α-quartz SiO2, Si vacancy defect, net magnetization 0 μB (q = 0), 1 μB (q = -1), metastable geometry for q = -1 / DD-r²SCAN (remark: one charge is never the lowest (negative U)) / transition level above valence band (0/-1): 5.87 eV / transition level below conduction band (0/-1): 4.71 eV
O vacancy with 2 La in place of 2 Hf beside it near the interface of monoclinic HfO2(001) on amorphous SiO2, 0.7 Å from interface 1 in m-HfO2 / HSE06 hybrid DFT (remark: one site in one model) / net spin moment (charge state -1): 1 μB / largest Hirshfeld spin of one atom, on La (charge state -1): 0.39 μB
the gas-phase dissociative electron attachment e⁻ + SnH(NH2) → Sn(NH2)⁻ + H / B2GP-PLYP-D3(BJ)//ωB97X-D3(BJ) (remark: not checked against measurements) / thermochemical threshold energy at 0 K: 2.10 eV
gas-phase reaction HfCpCl3 + cyclo[NHSiH2NHSiH2] → Hf(NHSiH2NHSiH2(cyclo[CHCHCHCHCH]))Cl3, second reactant: a molecular model of a silazane ring of two Si; surface modeled: silicon nitride / ωB97X-D3(BJ) (remark: the new group bends back onto the metal, which a surface may not allow) / Hirshfeld charge on the Hf in the product: 0.64 e / Hirshfeld charge on the Si at the reaction site in the product: 0.38 e
amorphous InGaZnO4 / TASK (remark: a learned potential made the glass; not checked against measurements) / mean electron effective mass: 0.292 m_e
C [Fd-3m, no. 227], substitutional Ge dopant adjacent to a substitutional O dopant, in the q = 0 charge state / r2SCAN meta-GGA (remark: such values missed their lab check) / initial-state C 1s binding-energy shift from the perfect crystal (mean over 2 atoms 1.9 Å from the defect's centre): 1.90 eV / initial-state C 1s binding-energy shift from the perfect crystal (one atom 2.0 Å from the defect's centre): -2.12 eV / initial-state C 1s binding-energy shift from the perfect crystal (one atom 2.1 Å from the defect's centre): -1.16 eV / initial-state C 1s binding-energy shift from the perfect crystal (mean over 2 atoms 2.4 Å from the defect's centre): -1.04 eV / initial-state C 1s binding-energy shift from the perfect crystal (mean over 2 atoms 2.5 Å from the defect's centre): 0.12 eV / initial-state C 1s binding-energy shift from the perfect crystal (mean over 2 atoms 2.6 Å from the defect's centre): 0.56 eV
an NbOI2-type monolayer of NbOCl2, at +2% biaxial strain, uniform polarization reversal at fixed lattice / HSE06 on r²SCAN+rVV10 geometries (remark: not checked against measurements; not at this method's own saddle) / switching barrier: 120.86 meV per 8-atom cell
pristine p(2×2)-reconstructed Si(100) with buckled dimers, surface Si atom (bonded to H and 3 Si; 0.5 Å below the adsorbate-free surface's top heavy atom) beside intact adsorbed SiH3(NiPr2), adsorbate coverage of 0.85 per nm² / HSE06 ΔSCF on r²SCAN+rVV10 geometries (remark: its lab check passed, but had no case like this; at best metastable, as a reacted form is lower) / core-level Si 2p3/2 binding energy (from the vacuum level of the adsorbate-free surface, calibrated to one measured line): 104.97 eV / core-level Si 2p3/2 binding-energy shift (relative to the substrate's own line): 0.67 eV
aqueous cleavage of the Sn-O bond of Sn(OH)3-OSn(OH)3 (a cluster model of SnO2) by oxalic acid, 3 added explicit waters, c(etchant) = 1 mol/L, via initial addition of the new group to the metal / PBE0-D3(BJ)/SMD//B3LYP-D4 (remark: this method missed its lab check; includes the metal's uptake of water; the metal may hold too few waters; forms with a further bridge, which can be much lower, were left out) / Gibbs energy of the reactant complex relative to the separated reactants (25 °C): -38.9 kJ/mol / Gibbs energy of the first transition state relative to the separated reactants (Sn-O forms and H transfer, 25 °C): -15.6 kJ/mol / Gibbs energy of the first intermediate relative to the separated reactants (with the bond whole and a new group other than water on the metal, 25 °C): -67.0 kJ/mol / Gibbs energy of the second transition state relative to the separated reactants (H transfer, 25 °C): -59.7 kJ/mol / Gibbs energy of the second intermediate relative to the separated reactants (with the bond whole and a new group other than water on the metal, 25 °C): -58.9 kJ/mol / Gibbs energy of the third transition state relative to the separated reactants (Sn-O forms, 25 °C): -54.1 kJ/mol
freestanding HfO2 membrane with (101) faces and 5 cation layers, derived from the polar oIII polymorph (Pca2_1), bulk P ∥ c, clean slab / HSE06 on r²SCAN+rVV10 geometries (remark: not checked against measurements; it may have no barrier to the lower form; only metastable; the k-mesh can miss a band edge) / electron affinity (from the bulk band edge, polarization's positive face): 0.81 eV / electron affinity (from the bulk band edge, polarization's negative face): 2.07 eV
[1-100](11-22) STGB of hcp Os / RPBE (remark: not checked against measurements) / work of separation: 6.29 J/m²
As on Ga's site with added H near the interface of Al2O3 on As-terminated In0.5Ga0.5As(001), top interface Al2O3/In0.5Ga0.5As(001) with As termination, no. 1, 8.3 Å on the In0.5Ga0.5As side / TASK (remark: one site in one model; the passivant doesn't stay bonded at the defect; the same calculation in HSE06 missed its lab check) / transition level above valence band of In0.5Ga0.5As (+1/-1): 0.69 eV
bare W(110), reaction AlMe3 → AlMe2* + Me* (AlMe3 = trimethylaluminium) at a full inhibitor layer of acetic acid (bound by AcOH → C2H3O2* + ½ H2; 7.4 per nm²), 1.48 nm² cell, gas at 10 Pa / transition-state theory on r²SCAN+rVV10 (remark: not checked against measurements; from a constrained structure, not a true saddle; the final products' energy is unknown; with estimated vibrations) / log10 of the net rate per site in s⁻¹, ignoring competing reactions (150 °C): -54.7 / log10 of the net rate per site in s⁻¹, ignoring competing reactions (250 °C): -44.0 / log10 of the net rate per site in s⁻¹, ignoring competing reactions (350 °C): -37.2
clean (010) face of orthorhombic NiSi (Pnma, shortest axis b), C atom (in C2H5S; bonded to 2 H, C and S) of reacted EtSH (split into C2H5S (on Si) and H (on Si)), adsorbate coverage of 0.89 per nm² / RPBE ΔSCF on r²SCAN+rVV10 geometries (remark: not checked against measurements; the thin slab distorts; the surface is metastable, as it has a lower form; other products may be lower) / core-level C 1s binding-energy shift (relative to C bonded to 2 H, C and S in gaseous EtSH, after adding the adsorbate-free surface's work function): -1.97 eV
chain-C6 adsorbed on Al/Rh-terminated RhAl(110), chain-C6: a chain of bare carbon atoms / optB88-vdW//rev-vdW-DF2 (remark: the same calculation in rev-vdW-DF2 missed its lab check) / formation energy (against CH4(g) and H2(g)): 11.35 eV
P63mc 4H-SiC with 2.08% Sb occupancy of the Si sublattice (1.0×10²¹ cm⁻³), periodic supercell, dopant charge state q = 0, h site next to 4 C, undoped r2SCAN cell parameters, site point group 3m, SOC not included / LAK on r²SCAN geometries (remark: the same calculation in HSE06 missed its lab check; another form is close in energy, and other methods may prefer it) / optical effective mass (undoped host with as many electrons in rigid bands): 0.443 m_e / unscreened plasma energy (undoped host with as many electrons in rigid bands): 1.77 eV
amorphous Al2O3 with 7.2 OH per nm², tris(dimethylamino)(methyl)silane adsorbed, 1.11 nm² cell / r²SCAN+rVV10 (remark: one patch of a glass that a learned potential made; the slab has a lower form) / change in the cell's dipole moment on adsorption (positive if its positive end points outward): 0.65 e Å / zero-point correction to the adsorption energy: 0.17 eV / harmonic entropy of adsorption (250 °C, 1 bar): -258 J/(mol K)
clean NiAl(110) surface, S atom (in F3S; bonded to 3 F, and to Ni of the surface) of reacted SF6 (split into F3S (on Ni) and 3 × F (on Al)), adsorbate coverage of 1.08 per nm² / RPBE ΔSCF on r²SCAN+rVV10 geometries (remark: not checked against measurements; other products may be lower) / core-level S 2p3/2 binding-energy shift (relative to S bonded to 6 F in gaseous SF6, after adding the adsorbate-free surface's work function): -7.71 eV
an isolated pair of neutral O and Rh atoms, lowest electronic state found, spin-unrestricted / scalar-relativistic CCSD(T) (remark: unlike r2SCAN's) / net number of unpaired spins (1.1 Å apart): 1
B-Ta2O5 [C2/c], interstitial Ti / HSE06 hybrid DFT (remark: a lower state may be missing; this method missed its lab check on levels) / zero phonon line (hole capture at charge +3): 3.38 eV / relaxation energy (hole capture at charge +3): 1.24 eV / mean phonon energy (hole capture at charge +3): 73 meV / lower bound on the Huang Rhys factor (hole capture at charge +3): 16.8 / classical barrier to nonradiative capture (hole capture at charge +3): 0.93 eV / emission peak if radiative (hole capture at charge +3): 2.14 eV
Σ43 (335)[1-10] symmetric tilt grain boundary in rock-salt TaC / r2SCAN meta-GGA (remark: not checked against measurements) / work of separation to the crystal's plain, relaxed faces: 5.03 J/m² / work of cleaving the perfect crystal on the boundary's planes: 7.21 J/m²
Ge-doped polar orthorhombic ZrO2 (Pca2₁) with Ge on 6.25% of cation sites, lattice-matched to the polar phase's (001) plane under -3% biaxial strain, own minimum-energy orientation, cation disorder from a single Zr30Ge2O64 SQS / r2SCAN meta-GGA (remark: not checked against measurements) / shortest edge of the pseudocubic cell: 4.901 Å / middle edge of the pseudocubic cell: 5.159 Å / longest edge of the pseudocubic cell: 5.365 Å
O-transfer step from adsorbed CH2C(N)CH2O to the Cu(111) surface, CH2C(N)CH2O* → CH2C(CH2)N* + O* / harmonic transition-state theory on optB88-vdW//rev-vdW-DF2 (remark: the same calculation in rev-vdW-DF2 missed its lab check on barriers) / log10 of the forward rate constant in s⁻¹ (200 °C): 1.8 / log10 of the forward rate constant in s⁻¹ (300 °C): 3.8 / log10 of the forward rate constant in s⁻¹ (400 °C): 5.2 / log10 of the backward rate constant in s⁻¹ (300 °C, per site at unit coverages): 7.8
the reaction Ta((CH3)3CN)(N(CH3)2)2(NH2)* → Ta((CH3)3CN)(HN(CH3)2)(N(CH3)2)(NH)* on N-terminated ε-TaN(10-11) / RPBE//rev-vdW-DF2 (remark: this method puts whole depositions too far uphill) / reaction energy (each species adsorbed separately): -1.24 eV